the ligand substitution [Sc(H2O)7]³⁺ + C5H7O2⁻ → [Sc(C5H7O2)(H2O)5]²⁺ + 2 H2O in water (ligand, in any protonation state: acetylacetonate) was studied in ωB97M-V/C-PCM//B3LYP-D4 with no outer waters (remark: the same calculation in ωB97M-V/SMD missed its lab check), where its log10 of the stability constant at 25 °C equals 31.4.
the aqueous equilibrium [Cr(NH3)2(H2O)4]³⁺ + NH3 ⇌ [Cr(NH3)3(H2O)3]³⁺ + H2O was studied in PBE0-D3(BJ)/SMD//B3LYP-D4 with no outer waters (remark: the same calculation in ωB97M-V/SMD missed its lab check; the method's mean absolute error on like measurements is 8.8 log units), where its log10 of the stability constant at 25 °C equals 7.8.
the aqueous equilibrium [Cu(H2O)6]²⁺ + H3SiO4⁻ ⇌ [Cu(H3SiO4)(H2O)5]⁺ + H2O (ligand, in any protonation state: silicate) was studied in ωB97M-V/SMD//B3LYP-D4 with 12 explicit outer waters (remark: this method missed its lab check; the method's mean absolute error on like measurements is 1.8 log units), where its log10 of the stability constant at 25 °C equals 6.3 and its standard Gibbs free energy of reaction at 25 °C equals -36.2 kJ/mol.
Within ωB97M-V/C-PCM//B3LYP-D4 with no outer waters, the ligand exchange reaction [Au(H2O)4]³⁺ + C2H4NO2⁻ → [Au(C2H5NO2)(OH)(H2O)2]²⁺ + H2O in water (ligand, in any protonation state: glycinate) (remark: the same calculation in ωB97M-V/SMD missed its lab check) is found to have a log10 of the stability constant at 25 °C of 60.7.
Within DLPNO-CCSD(T)/CBS//B3LYP-D4 plus ωB97M-V/SMD solvation with no outer waters, the aqueous equilibrium [Co(H2O)6]³⁺ + C3H4N2 ⇌ [Co(C3H4N2)(H2O)5]³⁺ + H2O (ligand, in any protonation state: pyrazole) (remark: the same calculation in ωB97M-V/SMD missed its lab check; the method's mean absolute error on like measurements is 9.5 log units) is found to have a log10 of the stability constant at 25 °C of 8.4.
the complexation reaction [SbCl5(H2O)] + Cl⁻ ⇌ [SbCl6]⁻ + H2O in aqueous solution was studied in ωB97M-V/C-PCM//B3LYP-D4 with no outer waters (remark: the same calculation in ωB97M-V/SMD missed its lab check), where its log10 of the stability constant at 25 °C equals 11.8.
Within PBE0-D3(BJ)/SMD//B3LYP-D4 with no outer waters, the aqueous equilibrium [Zn(H2O)6]²⁺ + C10H12N2O8⁴⁻ ⇌ [Zn(C10H12N2O8)]²⁻ + 6 H2O (ligand, in any protonation state: ethylenediaminetetraacetate) (remark: the same calculation in ωB97M-V/SMD missed its lab check; the method's mean absolute error on like measurements is 8.8 log units) is found to have a log10 of the stability constant at 25 °C of 45.8.
the aqueous equilibrium [Ir(H2O)6]³⁺ + NH3 ⇌ [Ir(NH3)(H2O)5]³⁺ + H2O was studied in ωB97M-V/SMD//B3LYP-D4 with no outer waters (remark: this method missed its lab check; the method's mean absolute error on like measurements is 8.1 log units), where its log10 of the stability constant at 25 °C equals 15.1 and its standard Gibbs free energy of reaction at 25 °C equals -86.3 kJ/mol.
Within r2SCAN-D4/SMD//B3LYP-D4 with no outer waters, the aqueous equilibrium [Ga(H2O)6]³⁺ + C2H4O7P2⁴⁻ ⇌ [Ga(C2H5O7P2)(OH)(H2O)2]⁻ + 3 H2O (ligand, in any protonation state: 1-hydroxyethane-1,1-diphosphonate) (remark: the same calculation in ωB97M-V/SMD missed its lab check; the method's mean absolute error on like measurements is 8.8 log units) is found to have a log10 of the stability constant at 25 °C of 52.0.
Within ωB97M-V/SMD//B3LYP-D4 with no outer waters, the aqueous equilibrium [In(H2O)6]³⁺ + C10H12N2O8⁴⁻ ⇌ [In(C10H12N2O8)(H2O)2]⁻ + 4 H2O (ligand, in any protonation state: ethylenediaminetetraacetate) (remark: this method missed its lab check; the method's mean absolute error on like measurements is 8.1 log units) is found to have a log10 of the stability constant at 25 °C of 61.1 and a standard Gibbs free energy of reaction at 25 °C of -348.9 kJ/mol.
the reaction [Fe(C2H7NO)(H2O)5]³⁺ + C2H7NO ⇌ [Fe(C2H8NO)2(OH)2(H2O)2]³⁺ + H2O in aqueous solution (ligand, in any protonation state: ethanolamine) was studied in ωB97M-V/C-PCM//B3LYP-D4 with no outer waters (remark: the same calculation in ωB97M-V/SMD missed its lab check), where its log10 of the stability constant at 25 °C equals 13.1.
the aqueous equilibrium [Fe(H2O)6]²⁺ + C6H4N3⁻ ⇌ [Fe(C6H4N3)(H2O)5]⁺ + H2O (ligand, in any protonation state: benzotriazole) was studied in ωB97M-V/SMD//B3LYP-D4 with no outer waters (remark: this method missed its lab check; the method's mean absolute error on like measurements is 8.1 log units), where its log10 of the stability constant at 25 °C equals 5.7 and its standard Gibbs free energy of reaction at 25 °C equals -32.3 kJ/mol.
Within LC-ωPBE-D3(BJ)/SMD//B3LYP-D4 with no outer waters, the aqueous-phase ligand exchange [Cu(H2O)4]⁺ + C3H6NO2⁻ → [Cu(C3H6NO2)(H2O)] + 3 H2O (ligand, in any protonation state: β-alaninate) (remark: the same calculation in ωB97M-V/SMD missed its lab check; the method's mean absolute error on like measurements is 8.8 log units) is found to have a log10 of the stability constant at 25 °C of 13.6.
Within LC-ωPBE-D3(BJ)/SMD//B3LYP-D4 with no outer waters, the formation of [Cu(C4H5NO4)(H2O)]⁻ from [Cu(H2O)4]⁺ and C4H5NO4²⁻ in aqueous solution with release of 3 H2O (ligand, in any protonation state: L-aspartate) (remark: the same calculation in ωB97M-V/SMD missed its lab check; the method's mean absolute error on like measurements is 8.8 log units) is found to have a log10 of the stability constant at 25 °C of 15.0.
the aqueous equilibrium [Ba(H2O)9]²⁺ + C2H4O7P2⁴⁻ ⇌ [Ba(C2H4O7P2)(H2O)6]²⁻ + 3 H2O (ligand, in any protonation state: 1-hydroxyethane-1,1-diphosphonate) was studied in PBE0-D3(BJ)/SMD//B3LYP-D4 with no outer waters (remark: the same calculation in ωB97M-V/SMD missed its lab check; the method's mean absolute error on like measurements is 8.8 log units), where its log10 of the stability constant at 25 °C equals 18.5.
Within DLPNO-CCSD(T)/CBS//B3LYP-D4 plus ωB97M-V/SMD solvation with no outer waters, the aqueous equilibrium [Sc(H2O)7]³⁺ + HPO4²⁻ ⇌ [Sc(HPO4)(H2O)5]⁺ + 2 H2O (ligand, in any protonation state: phosphate) (remark: the same calculation in ωB97M-V/SMD missed its lab check; the method's mean absolute error on like measurements is 9.5 log units) is found to have a log10 of the stability constant at 25 °C of 24.7.
the aqueous-phase ligand substitution step [Co(C3H4N2)(H2O)5]²⁺ + C3H4N2 ⇄ [Co(C3H4N2)2(H2O)4]²⁺ + H2O (ligand, in any protonation state: pyrazole) was studied in LC-ωPBE-D3(BJ)/SMD//B3LYP-D4 with no outer waters (remark: the same calculation in ωB97M-V/SMD missed its lab check; the method's mean absolute error on like measurements is 8.8 log units), where its log10 of the stability constant at 25 °C equals 2.5.
Within ωB97M-V/SMD//B3LYP-D4 with no outer waters, the aqueous equilibrium [Ce(H2O)8]³⁺ + SO4²⁻ ⇌ [Ce(SO4)(H2O)7]⁺ + H2O (ligand, in any protonation state: sulfate) (remark: this method missed its lab check; the method's mean absolute error on like measurements is 8.1 log units) is found to have a log10 of the stability constant at 25 °C of 10.6 and a standard Gibbs free energy of reaction at 25 °C of -60.7 kJ/mol.
Within ωB97M-V/SMD//B3LYP-D4 with 12 explicit outer waters, the formation of [In(C4H4O6)(H2O)4]⁺ from [In(H2O)6]³⁺ and C4H4O6²⁻ in aqueous solution with release of 2 H2O (ligand, in any protonation state: L-tartrate) (remark: this method missed its lab check; the method's mean absolute error on like measurements is 1.8 log units) is found to have a log10 of the stability constant at 25 °C of 3.8 and a standard Gibbs free energy of reaction at 25 °C of -21.7 kJ/mol.
the complexation reaction [TeF4(H2O)] + F⁻ ⇌ [TeF5]⁻ + H2O in aqueous solution was studied in LC-ωPBE-D3(BJ)/SMD//B3LYP-D4 with no outer waters (remark: the same calculation in ωB97M-V/SMD missed its lab check; the method's mean absolute error on like measurements is 8.8 log units), where its log10 of the stability constant at 25 °C equals 20.2.
Within PBE0-D3(BJ)/SMD//B3LYP-D4 with 12 explicit outer waters, the aqueous equilibrium [Ni(H2O)6]²⁺ + C2H8N2 ⇌ [Ni(C2H8N2)(H2O)4]²⁺ + 2 H2O (ligand, in any protonation state: ethylenediamine) (remark: the same calculation in ωB97M-V/SMD missed its lab check; the method's mean absolute error on like measurements is 2.2 log units; a structure keeps a stray imaginary mode) is found to have a log10 of the stability constant at 25 °C of 13.2.
the aqueous equilibrium [Ru(NH3)5(H2O)]²⁺ + NH3 ⇌ [Ru(NH3)6]²⁺ + H2O was studied in r2SCAN-D4/SMD//B3LYP-D4 with 12 explicit outer waters (remark: the same calculation in ωB97M-V/SMD missed its lab check; the method's mean absolute error on like measurements is 1.9 log units), where its log10 of the stability constant at 25 °C equals 5.8.
the aqueous equilibrium [CdCl3(H2O)3]⁻ + Cl⁻ ⇌ [CdCl4]²⁻ + 3 H2O was studied in DLPNO-CCSD(T)/CBS//B3LYP-D4 plus ωB97M-V/SMD solvation with no outer waters (remark: the same calculation in ωB97M-V/SMD missed its lab check; the method's mean absolute error on like measurements is 9.5 log units), where its log10 of the stability constant at 25 °C equals 12.4.
the aqueous equilibrium [Ru(H2O)6]³⁺ + CN⁻ ⇌ [Ru(CN)(H2O)5]²⁺ + H2O (ligand, in any protonation state: cyanide) was studied in PBE0-D3(BJ)/SMD//B3LYP-D4 with 12 explicit outer waters (remark: the same calculation in ωB97M-V/SMD missed its lab check; the method's mean absolute error on like measurements is 2.2 log units), where its log10 of the stability constant at 25 °C equals 25.5.